Computed values

| compound | space group | case | theory | result |
|---|---|---|---|---|
| Sc2AsTe | P63/mmc | -3% biaxial strain in the (0001) plane | DFT-r2SCAN | DOS near EF (about ±0.2 eV) 0.506 states/eV per atom; energy difference ΔE with respect to the unstrained lattice 18.94 meV per atom; mean in-plane normal stress in the tension-positive convention -4.619 GPa |
| Li2ScBiTe4 | P2/m, #10 | - | DFT-r2SCAN | enthalpy of formation -0.98 eV per atom |
| TiTeSe2S2 | P-1, #2 | - | rVV10 | average volume per atom 24.2 Å³ per atom |
| Heusler FeCo2Ge | - | -1.2% uniaxial strain parallel to [110] | DFT-r2SCAN | average volume per atom 11.5 Å³ per atom |